formula & space group & case & functional & remark & result \\
\hline
amorphous Al2O3 with 7.2 OH per nm² & - & reaction O-H* + MoO2Cl2 → O-MoO2Cl* + HCl at a full inhibitor layer of butanoic acid (bound by nPrCOOH + OH* → C4H7O2* + H2O; 4.5 per nm²), 1.11 nm² cell, gas at 10 Pa & transition-state theory on optB88-vdW//r2SCAN+rVV10 & not checked against measurements; from a constrained structure, not a true saddle; one patch of a glass that a learned potential made; the constraint may raise the top; the slab has a lower form; the true top may be higher; with estimated vibrations & common logarithm of the net per-site reaction rate in s⁻¹ at 250 °C, competition from other reactions ignored -19.3; common logarithm of the net per-site reaction rate in s⁻¹ at 400 °C, competition from other reactions ignored -15.1; common logarithm of the net per-site reaction rate in s⁻¹ at 550 °C, competition from other reactions ignored -12.3 \\
thermal Ru ALD on Ru(10$\bar{1}$5) using Ru(C$_6$H$_6$)(chd) followed by H$_2$O & - & doses: 10 Pa for 2 s then 100 Pa for 10 s, with 5 s purges, chd: 1,3-cyclohexadiene & a mean-field microkinetic model on r2SCAN+rVV10//rev-vdW-DF2 (worse than guessing on published processes) & this model missed its lab check; every site acts as a step edge in the model; the precursor already loosens a ligand as it lands; the model has no sink for the precursor's carbon, so any that stays limits growth; unlimited, CVD-like growth from an endless supply of gas & net growth per cycle of ruthenium at a deposition temperature of 400 °C 43 atoms/nm² \\
the reaction RuH2(PF3)2* → RuH2(PF3)* + PF3* on Al-terminated RuAl(100) precovered with 7.4 Al per nm² & - & 1.07 nm² cell & RPBE//rev-vdW-DF2 & this method puts whole depositions too far uphill & reaction energy at infinite separation of the adsorbed species 0.15 eV \\
vacuum-separated ZrO$_2$ (110) slab containing 8 cation layers and constructed from the monoclinic structure (space group P21/c) & - & adsorbate density 2 H$_2$O/39 Å² on each face & r2SCAN+rVV10 & not checked against measurements & effective coordination number in cation layer 1 from the surface, averaged over both faces 6.4; effective coordination number in cation layer 2 from the surface, averaged over both faces 6.8; effective coordination number in cation layer 3 from the surface, averaged over both faces 6.7; effective coordination number in cation layer 4 from the surface, averaged over both faces 6.7 \\
amorphous InGaZnO4 (cooled at 3 K/ps) & - & O atom (bonded to 1 In, 2 Ga and 1 Zn; 2.49 Å from the defect) at an O vacancy (charge +2; the missing O was bonded to 3 In and 1 Zn; nearest metals In at 2.2 Å, In at 2.3 Å, In at 2.6 Å, Zn at 2.7 Å and Ga at 3.1 Å) & DFT-r2SCAN & not checked against measurements; a learned potential made the glass; without the cell's charged background, about 0.2 eV higher per unit of positive charge; with the core hole its sign may differ & initial-state O 1s core-level shift (CLS) from the mean O binding energy in the defect-free film 0.81 eV; initial-state O 1s core-level binding energy shift relative to the same atom in the defect-free structure 0.76 eV \\
Nb(110) with one Nb atom 2.2 Å below the surface replaced by S & - & - & BEEF-vdW on rescaled rev-vdW-DF2 geometries & the same calculation in rev-vdW-DF2 missed its lab check on pure metals; a whole plane shifted sideways, so it may depend on the slab's size & energy to replace one niobium atom with sulfur, using gaseous H$_2$S minus H$_2$ as the source and solid niobium as the sink -0.17 eV; solute segregation energy (zero at the corresponding site 4.6 Å deep, negative where this site is more stable) 0.09 eV \\
HfCp(NMe2)3 adsorbed on hydroxylated rutile SnO2(110), with 4.7 terminal OH and 4.7 bridging OH per nm² & - & coverage 0.78 per nm², reacted: HfC11H24N3 (with H from the surface, on O) & RPBE-D3//r2SCAN+rVV10 & not checked against measurements; depends on the slab's thickness; other products may be lower & energy change on reactive adsorption of the gas-phase molecule (negative if exothermic) -1.52 eV \\
amorphous Si$_3$N$_4$ with surface densities of 4.3 NH$_2$ and 4.3 NH per nm² & - & tricarbonyl(trimethylenemethane)ruthenium adsorbed on a full inhibitor layer of butanoic acid (bound by nPrCOOH + NH2* → C4H7O2* + NH3; 4.3 per nm²), less one molecule per cell,, 1.16 nm² surface unit cell, gas-phase pressure of 10 Pa & transition-state theory on optB88-vdW//r2SCAN+rVV10 & not checked against measurements; one patch of a glass that a learned potential made; the slab has a lower form; with estimated vibrations & common logarithm of the fraction of sites occupied by the intact molecule at equilibrium at 250 °C, disregarding reactions -7.0 \\
bare copper(111) & - & reaction [CH3S]* + Ru(EtCp)2 → EtCp* + [CH3S]Ru(EtCp)* (Ru(EtCp)2 = bis(ethylcyclopentadienyl)ruthenium) at a full inhibitor layer of methanethiol (bound by MeSH → CH3S* + ½ H2; 6.1 per nm²), 1.48 nm² surface unit cell, gas-phase pressure of 10 Pa & transition-state theory on optB88-vdW//r2SCAN+rVV10 & not checked against measurements; a lower path may exist; a product has no bond to the surface, and might desorb; from a constrained structure, not a true saddle; the product can fall back, so it assumes a further step that takes 1 s; the separated products may be too high; with estimated vibrations & common logarithm of the net per-site reaction rate in s⁻¹ at 150 °C, competition from other reactions ignored -19.6; common logarithm of the net per-site reaction rate in s⁻¹ at 250 °C, competition from other reactions ignored -18.4; common logarithm of the net per-site reaction rate in s⁻¹ at 350 °C, competition from other reactions ignored -17.4 \\
amorphous In-Ga oxide (In:Ga = 1:1) & - & In atom (with a share of the trapped electrons; neighbours O at 2.09, 2.10, 2.19 and 2.21 Å; nearest metal Ga at 2.97 Å; 1.91 Å from the defect) at an O vacancy (charge 0; the missing O was bonded to 2 In and 1 Ga; nearest metals Ga at 1.7 Å, In at 1.9 Å, In at 2.0 Å, Ga at 3.7 Å and In at 3.7 Å) & HSE06 on r2SCAN geometries & such values missed their lab check, which had only other elements; a learned potential made the glass; the structure isn't a minimum in HSE06 & ¹¹⁵In quadrupolar coupling constant C_Q 232 MHz; η$_Q$ 0.52 \\
w-GaN:Gd with Gd at 16.7% of cation sites & - & film orientation (0001), 0% biaxial strain, single quasi-random Ga$_{40}$Gd$_8$N$_{48}$ supercell, lowest unconstrained path located for switching 48 formula units & r2SCAN+rVV10 & not checked against measurements & ferroelectric switching barrier 93.7 meV per formula unit \\
Si vacancy near the interface of SiO2 on 4H-SiC(11-20) & - & interface 2, 3.8 Å deep in SiC (4H polytype), site with C coordination number 4 & DFT-HSE06 & one site in one model & net spin magnetic moment in charge state -4 0.00 Bohr magnetons; closest C–C distance across the vacancy at charge -4 3.33 Å \\
monoclinic HfO$_2$, space group P21/c, doped with yttrium (6.25% of cation sites) and containing 1.56% compensating oxygen vacancies & - & epitaxially strained to the (001) plane of the polar phase at -2% biaxial strain, in its own lowest-energy orientation, single Hf$_{30}$Y$_2$O$_{63}$ SQS & DFT (LDA) & not checked against measurements & average low-frequency dielectric constant at constant strain 16.5; static permittivity normal to the film at fixed strain, with its long axis along the film's normal and its twofold axis in the film's plane 14.3; average ion-clamped dielectric constant ε$_∞$ 4.96; lowest principal clamped static permittivity ε^S 14.0; intermediate principal static dielectric constant at constant strain 17.3; largest principal static dielectric constant at fixed strain 18.3 \\
OH-terminated α-quartz SiO$_2$(0001) (geminal silanols, 9.7 OH/nm²) & - & etch step (*O)2SiF2 + HBr(g) → (*O)SiBrF2 + *OH (HBr breaking the Si-O back bond), 1.44 nm² slab model & HSE06-D3(BJ)//r2SCAN+rVV10 with a CCSD(T) cluster correction & not checked against measurements & adsorption energy E$_{ads}$ before reaction (negative = exothermic) -0.51 eV; energy change on forming the product from the separated reactants 0.80 eV \\
CoSi$_2$ & Fm$\bar{3}$m & free-standing (111) slab, 0.82 nm thick,, atomic layers: 8, termination: Si on both faces, as-cut spacing to next Si layer: 1.53 Å & RPBE on rescaled r2SCAN geometries & not checked against measurements & E − E$_{bulk}$ per atom (0 K, μ of excess atoms set to that of diamond-cubic Si) 0.321 eV per atom; excess energy normalized by nominal surface area (T = 0 K, extra atoms referred to diamond-phase Si) 1.64 J m⁻² \\
clean Ge$_{0.875}$Sn$_{0.125}$(001)-(2×1) with a$_{in}$-plane = a_Ge (ε = −1.9%) & - & reaction PH3(g) → PH2* + H* (dissociative adsorption) at the two atoms of one dimer (bare Ge and bare Ge), lateral cell area of 2.56 nm² & transition-state theory on r2SCAN+rVV10 & this method missed its lab check on barriers; one random arrangement of the alloy & log10 of the reaction rate per free site in s⁻¹ from the gas at 1 Torr and 300 °C 3.3; log10 of the reaction rate per free site in s⁻¹ from the gas at 1 Torr and 400 °C 3.2; log10 of the reaction rate per free site in s⁻¹ from the gas at 1 Torr and 500 °C 3.1; log10 of the surface reaction rate constant in s⁻¹, starting from the adsorbed state, at 300 °C 5.4; log10 of the surface reaction rate constant in s⁻¹, starting from the adsorbed state, at 400 °C 6.4; log10 of the surface reaction rate constant in s⁻¹, starting from the adsorbed state, at 500 °C 7.2 \\